First-principles data

Lu$_3$H$_2$O$_3$F (P3m1, No. 156) by r2SCAN+rVV10 → net spin moment 0.00 μB per atom
Eu$_3$Ge$_5$ (P$\bar{6}$2m, No. 189) by r2SCAN+rVV10 → net spin moment 0.00 μB per atom
Si3B3N7 (R3) by r²SCAN → net spin moment 0.00 μB per atom
Sr(HF2)F (P4/nmm) by PBE → net spin moment 0.00 μB per atom
LiLaO2 (I41/amd) by r2SCAN+rVV10 → net spin moment 0.00 μB per atom
NaAgTe (Pnma, No. 62) by r2SCAN+rVV10 → net spin moment 0.00 μB per atom
Rb$_3$AuSe$_2$ (Ibam, No. 72) by PBE → net spin moment 0.00 μB per atom
Zr$_4$InGe$_7$ (I$\bar{4}$m2, No. 119) by r²SCAN → net spin moment 0.00 μB per atom
ThOBr$_2$ (P6$_3$/mmc, No. 194) by rev-vdW-DF2 → net spin moment 0.00 μB per atom
W$_2$Ru$_5$SnB$_2$ (P4/mbm, No. 127) by PBE → net spin moment 0.00 μB per atom
Zr$_2$RuCd (Fm$\bar{3}$m, No. 225) by r²SCAN → net spin moment 0.00 μB per atom
Cs2Se (Cmce) by rev-vdW-DF2 → net spin moment 0.00 μB per atom
KGaH$_4$ (Pnma, No. 62) by r²SCAN → net spin moment 0.00 μB per atom
ordered K$_{0.4}$Na$_{1.6}$O (I4/mmm, No. 139) by PBE → net spin moment 0.00 μB per atom
Li$_2$RuVO$_6$ (R3, No. 146) by r2SCAN+rVV10 → net spin moment 0.00 μB per atom
HfSnO$_3$ (R$\bar{3}$c, No. 167) by r2SCAN+rVV10 → net spin moment 0.00 μB per atom
LaPt2 (P6/mmm) by r²SCAN (remark: the magnetic order is undecided) → net spin moment 0.10 μB per atom
NaBS$_2$O$_8$ (I$\bar{4}$, No. 82) by r²SCAN → net spin moment 0.00 μB per atom
PbMnF$_6$ (Fm$\bar{3}$m, No. 225) by r²SCAN → net spin moment 0.00 μB per atom
Li$_2$MgBi (F$\bar{4}$3m, No. 216) by r²SCAN (remark: the magnetic order is undecided) → net spin moment 0.20 μB per atom
CuPtO$_2$ (I4$_1$22, No. 98) by r²SCAN → net spin moment 0.00 μB per atom
LaMnO$_3$ (Pnma, No. 62) by PBE → net spin moment 0.80 μB per atom
KFeSiO$_4$ (F$\bar{4}$3m, No. 216) by r2SCAN+U+rVV10 → net spin moment 0.00 μB per atom
Pb$_2$(BO$_3$)Br (P321, No. 150) by HSE06 → net spin moment 0.00 μB per atom